Computed values

Crystal; Case; Theory; Remark; Result
gaseous Nb(OEt)⁻; quartet, anion of: ethoxoniobium; ωB97X-D3(BJ); -; "Hirshfeld partial charge on niobium -0.58 e; Hirshfeld group charge q(OEt) -0.42 e; net Hirshfeld spin population at the Nb site 2.92; net Hirshfeld spin of the OC2H5 fragment 0.08"
gaseous NbH3; name: niobium trihydride; ωB97X-D3(BJ); a structure keeps a stray imaginary mode; "Hirshfeld partial charge on niobium 0.61 e; Hirshfeld charge per H atom -0.20 e; net Hirshfeld spin population at the Nb site 1.95; Hirshfeld spin population per H atom 0.01"
gaseous NbF2Cl2; name: dichlorodifluoroniobium; ωB97X-D3(BJ); -; "Hirshfeld partial charge on niobium 0.86 e; Hirshfeld charge per F atom -0.24 e; Hirshfeld charge per Cl atom -0.19 e; net Hirshfeld spin population at the Nb site 0.80; Hirshfeld spin population per F atom 0.02; Hirshfeld spin population per Cl atom 0.08"
gaseous NbBr⁺; quartet, cation of: niobium monobromide; ωB97X-D3(BJ); -; "Hirshfeld partial charge on niobium 0.96 e; Hirshfeld partial charge on bromine 0.04 e; net Hirshfeld spin population at the Nb site 2.98; net Hirshfeld spin population at the Br site 0.02"
gaseous NbO(OH)3; name: trihydroxooxoniobium; ωB97X-D3(BJ); -; "Hirshfeld partial charge on niobium 1.01 e; charge from Hirshfeld population analysis on the lone O bound to the central Nb -0.43 e; Hirshfeld partial charge of each hydroxide ligand -0.19 e"
gaseous NbOCl3⁺; doublet, cation of: trichlorooxoniobium; ωB97X-D3(BJ); -; "Hirshfeld partial charge on niobium 0.95 e; Hirshfeld partial charge on oxygen -0.09 e; minimum Hirshfeld charge on a single Cl atom 0.03 e; maximum Cl partial atomic charge (Hirshfeld) 0.07 e; net Hirshfeld spin population at the Nb site -0.01; net Hirshfeld spin population at the O site 0.89"
gaseous NbCl5(NH3)⁻; doublet, anion of: amminepentachloroniobium; ωB97X-D3(BJ); -; "Hirshfeld partial charge on niobium 0.54 e; minimum Hirshfeld charge on a single Cl atom -0.37 e; maximum Cl partial atomic charge (Hirshfeld) -0.27 e; Hirshfeld partial charge of the ammonia ligand 0.17 e; net Hirshfeld spin population at the Nb site 0.81; lowest spin population on an individual chlorine atom from Hirshfeld analysis 0.02"
gaseous Nb(NMe2)2; name: bis(dimethylamido)niobium; ωB97X-D3(BJ); -; "Hirshfeld partial charge on niobium 0.32 e; Hirshfeld charge on each NMe2 ligand -0.16 e; net Hirshfeld spin population at the Nb site 2.79; spin population on each dimethylamido group from Hirshfeld partitioning 0.11"
gaseous NbBr3⁻; quartet, anion of: niobium tribromide; ωB97X-D3(BJ); -; "Hirshfeld partial charge on niobium 0.17 e; Hirshfeld charge per Br atom -0.39 e; net Hirshfeld spin population at the Nb site 2.71; Hirshfeld spin population per Br atom 0.10"
gaseous NbBr5; name: niobium pentabromide; ωB97X-D3(BJ); -; "Hirshfeld partial charge on niobium 0.61 e; minimum Hirshfeld charge on a single Br atom -0.16 e; maximum Br partial atomic charge (Hirshfeld) -0.10 e"
gaseous Nb(NH2)3; name: triamidoniobium; ωB97X-D3(BJ); -; "Hirshfeld partial charge on niobium 0.61 e; algebraically smallest sum of Hirshfeld atomic charges over one amido ligand -0.22 e; highest Hirshfeld charge on an NH2 ligand -0.19 e; net Hirshfeld spin population at the Nb site 1.84; algebraically smallest sum of Hirshfeld atomic spin populations over one amido ligand 0.04; highest Hirshfeld spin population ρ_spin on a single NH₂ ligand 0.09"
gaseous NbFCl⁺; triplet, cation of: chlorofluoroniobium; ωB97X-D3(BJ); -; "Hirshfeld partial charge on niobium 1.20 e; Hirshfeld partial charge on fluorine -0.16 e; Hirshfeld partial charge on chlorine -0.04 e; net Hirshfeld spin population at the Nb site 1.97; net Hirshfeld spin population at the F site 0.01; net Hirshfeld spin population at the Cl site 0.03"
gaseous Nb(SiH3)F4; name: tetrafluoro(silyl)niobium; ωB97X-D3(BJ); -; "Hirshfeld partial charge on niobium 0.95 e; Hirshfeld group charge q(silyl) -0.01 e; minimum Hirshfeld charge on a single F atom -0.24 e; maximum F partial atomic charge (Hirshfeld) -0.23 e"
gaseous NbI4⁻; triplet, anion of: niobium tetraiodide; ωB97X-D3(BJ); -; "Hirshfeld partial charge on niobium 0.28 e; Hirshfeld charge per I atom -0.32 e; net Hirshfeld spin population at the Nb site 1.62; Hirshfeld spin population per I atom 0.10"
gaseous NbF2⁺; triplet, cation of: niobium difluoride; ωB97X-D3(BJ); -; "Hirshfeld partial charge on niobium 1.36 e; Hirshfeld charge per F atom -0.18 e; net Hirshfeld spin population at the Nb site 1.99; Hirshfeld spin population per F atom 0.01"
gaseous NbH4⁺; triplet, rearranged, cation of: niobium tetrahydride; ωB97X-D3(BJ); -; "Hirshfeld partial charge on niobium 0.93 e; Hirshfeld charge per H atom 0.01 e; net Hirshfeld spin population at the Nb site 1.92; Hirshfeld spin population per H atom 0.02"
gaseous Nb(NtBu)(NEt2)3⁻; doublet, anion of: (tert-butylimido)tris(diethylamido)niobium (TBTDEN); ωB97X-D3(BJ); -; "Hirshfeld partial charge on niobium 0.70 e; Hirshfeld (stockholder) charge of the t-BuN moiety -0.54 e; least positive Hirshfeld charge on one diethylamido ligand -0.40 e; most positive Hirshfeld charge on one diethylamido ligand -0.37 e; net Hirshfeld spin population at the Nb site 0.78; spin population on the N-t-Bu fragment from Hirshfeld analysis 0.03"
gaseous Nb(O)Me⁻; quartet, anion of: methyloxoniobium; ωB97X-D3(BJ); a ground state's spin is unsure; "Hirshfeld partial charge on niobium -0.03 e; Hirshfeld partial charge on oxygen -0.55 e; total Hirshfeld charge of the methyl group -0.42 e; net Hirshfeld spin population at the Nb site 2.91; net Hirshfeld spin population at the O site -0.01; sum of Hirshfeld atomic spin populations over the methyl ligand 0.10"
gaseous NbF4Cl; name: chlorotetrafluoroniobium; ωB97X-D3(BJ); -; "Hirshfeld partial charge on niobium 1.06 e; minimum Hirshfeld charge on a single F atom -0.25 e; maximum F partial atomic charge (Hirshfeld) -0.22 e; Hirshfeld partial charge on chlorine -0.12 e"
gaseous NbCl4(SMe)⁺; doublet, cation of: tetrachloro(methanethiolato)niobium; ωB97X-D3(BJ); -; "Hirshfeld partial charge on niobium 0.77 e; minimum Hirshfeld charge on a single Cl atom -0.03 e; maximum Cl partial atomic charge (Hirshfeld) -0.01 e; Hirshfeld charge on the methanethiolato ligand 0.33 e; net Hirshfeld spin population at the Nb site 0.01; lowest spin population on an individual chlorine atom from Hirshfeld analysis 0.01"
gaseous NbOBr3⁻; doublet, anion of: tribromooxoniobium; ωB97X-D3(BJ); -; "Hirshfeld partial charge on niobium 0.52 e; Hirshfeld partial charge on oxygen -0.45 e; minimum Hirshfeld charge on a single Br atom -0.37 e; maximum Br partial atomic charge (Hirshfeld) -0.34 e; net Hirshfeld spin population at the Nb site 0.83; net Hirshfeld spin population at the O site -0.02"
gaseous Nb(NEt2)⁺; quartet, rearranged, cation of: (diethylamido)niobium; ωB97X-D3(BJ); -; "Hirshfeld partial charge on niobium 0.69 e; net Hirshfeld spin population at the Nb site 2.85"
gaseous NbF4(NHMe)⁻; doublet, anion of: tetrafluoro(methylamido)niobium; ωB97X-D3(BJ); -; "Hirshfeld partial charge on niobium 0.75 e; minimum Hirshfeld charge on a single F atom -0.40 e; maximum F partial atomic charge (Hirshfeld) -0.34 e; Hirshfeld charge on the methylamido ligand -0.28 e; net Hirshfeld spin population at the Nb site 0.82; lowest spin population on an individual fluorine atom from Hirshfeld analysis 0.01"
gaseous Nb(NtBu)(OH)2; name: (tert-butylimido)dihydroxoniobium; ωB97X-D3(BJ); -; "Hirshfeld partial charge on niobium 0.75 e; Hirshfeld (stockholder) charge of the t-BuN moiety -0.30 e; Hirshfeld partial charge of each hydroxide ligand -0.23 e; net Hirshfeld spin population at the Nb site 0.98; spin population on the N-t-Bu fragment from Hirshfeld analysis 0.00; spin population of each hydroxido ligand (Hirshfeld) 0.01"
gaseous NbI3⁺; doublet, cation of: niobium triiodide; ωB97X-D3(BJ); -; "Hirshfeld partial charge on niobium 0.59 e; Hirshfeld charge per I atom 0.14 e; net Hirshfeld spin population at the Nb site 1.04; Hirshfeld spin population per I atom -0.01"
gaseous NbCl5(OH2)⁺; doublet, cation of: aquapentachloroniobium; ωB97X-D3(BJ); -; "Hirshfeld partial charge on niobium 0.76 e; minimum Hirshfeld charge on a single Cl atom -0.04 e; maximum Cl partial atomic charge (Hirshfeld) 0.04 e; Hirshfeld charge on the aqua ligand 0.25 e; net Hirshfeld spin population at the Nb site 0.01; lowest spin population on an individual chlorine atom from Hirshfeld analysis 0.00"
gaseous Nb(NMe2); name: (dimethylamido)niobium; ωB97X-D3(BJ); -; "Hirshfeld partial charge on niobium 0.18 e; Hirshfeld charge on the NMe2 ligand -0.18 e; net Hirshfeld spin population at the Nb site 3.89; Hirshfeld spin pop. on NMe2 0.11"
gaseous NbOCl3; name: trichlorooxoniobium; ωB97X-D3(BJ); -; "Hirshfeld partial charge on niobium 0.82 e; Hirshfeld partial charge on oxygen -0.34 e; Hirshfeld charge per Cl atom -0.16 e"
gaseous NbO2Br; name: bromodioxoniobium; ωB97X-D3(BJ); -; "Hirshfeld partial charge on niobium 1.02 e; Hirshfeld charge per O atom -0.40 e; Hirshfeld partial charge on bromine -0.22 e"
gaseous Nb(SH)4⁺; singlet, cation of: tetrakis(sulfanyl)niobium; ωB97X-D3(BJ); -; "Hirshfeld partial charge on niobium 0.68 e; least positive Hirshfeld charge on one sulfanyl ligand 0.05 e; most positive Hirshfeld charge on one sulfanyl ligand 0.11 e"
gaseous NbO2⁻; singlet, anion of: niobium dioxide; ωB97X-D3(BJ); -; "Hirshfeld partial charge on niobium 0.07 e; Hirshfeld charge per O atom -0.53 e"
gaseous Nb(vinyl)Cl4⁻; doublet, anion of: tetrachloro(vinyl)niobium; ωB97X-D3(BJ); -; "Hirshfeld partial charge on niobium 0.58 e; q_Hirshfeld(vinyl) -0.30 e; minimum Hirshfeld charge on a single Cl atom -0.36 e; maximum Cl partial atomic charge (Hirshfeld) -0.28 e; net Hirshfeld spin population at the Nb site 0.80; Hirshfeld α − β electron population of the CH=CH₂ ligand 0.05"